DFT results

transition-state theory on HSE06-D3(BJ)//r2SCAN+rVV10 run on α-cristobalite SiO2(101) with 4.9 single silanols per nm², reaction O-Ta(NtBu)(NMe2)2* + NH3 → O-Ta(NtBu)(NH2)(NMe2)* + HNMe2 (co-reactant's ligand exchange; following O-H* + Ta(NtBu)(NMe2)3 → O-Ta(NtBu)(NMe2)2* + HNMe2; the grafted Ta is bonded to one O of the surface), 1.63 nm² cell (remark: r2SCAN+rVV10 missed its lab check on barriers; a lower path may exist) finished: log10 of the rate of crossing the barrier in s⁻¹ (from the gas at 1 Torr, per free site, 100 °C) = -2.1, log10 of the rate of crossing the barrier in s⁻¹ (from the gas at 1 Torr, per free site, 200 °C) = -1.3, log10 of the rate of crossing the barrier in s⁻¹ (from the gas at 1 Torr, per free site, 300 °C) = -0.7, log10 of the rate of crossing the barrier in s⁻¹ (from the gas at 1 Torr, per free site, 400 °C) = -0.3, log10 of the rate constant of crossing the barrier in s⁻¹ (from the adsorbed state, 100 °C) = 2.6, log10 of the rate constant of crossing the barrier in s⁻¹ (from the adsorbed state, 200 °C) = 4.8
transition-state theory on HSE06-D3(BJ)//r2SCAN+rVV10 with a ωB97M-V cluster correction run on Si(100)-(2×1), with one H on each dimer atom, reaction Si-H* + GeBr4 → Si-GeBr3* + HBr (ligand exchange on a hydrogen-ended surface), 1.18 nm² cell (remark: not checked against measurements) finished: log10 of the rate of crossing the barrier in s⁻¹ (from the gas at 1 Torr, per free site, 100 °C) = -14.4, log10 of the rate of crossing the barrier in s⁻¹ (from the gas at 1 Torr, per free site, 200 °C) = -11.0, log10 of the rate of crossing the barrier in s⁻¹ (from the gas at 1 Torr, per free site, 300 °C) = -8.8, log10 of the rate of crossing the barrier in s⁻¹ (from the gas at 1 Torr, per free site, 400 °C) = -7.1, log10 of the rate constant of crossing the barrier in s⁻¹ (from the adsorbed state, 100 °C) = -9.3, log10 of the rate constant of crossing the barrier in s⁻¹ (from the adsorbed state, 200 °C) = -4.5
transition-state theory on r2SCAN+rVV10 run on hydrogen-terminated Ge(110) surface, reaction GeH3SiH3(g) + H* → GeH3* + SiH4(g) (exchange with a surface group; the molecule's Ge atom gives one of its own H atoms to the leaving group, and takes the surface's) at a surface Ge atom, in-plane supercell area 1.36 nm² (remark: not checked against measurements) finished: log10 of the rate of crossing the barrier in s⁻¹ (from the gas at 1 Torr, per free site, 300 °C) = -8.4, log10 of the rate of crossing the barrier in s⁻¹ (from the gas at 1 Torr, per free site, 400 °C) = -6.7, log10 of the rate of crossing the barrier in s⁻¹ (from the gas at 1 Torr, per free site, 500 °C) = -5.4, log10 of the rate constant of crossing the barrier in s⁻¹ (from the adsorbed state, 300 °C) = 0.4, log10 of the rate constant of crossing the barrier in s⁻¹ (from the adsorbed state, 400 °C) = 2.2, log10 of the rate constant of crossing the barrier in s⁻¹ (from the adsorbed state, 500 °C) = 3.6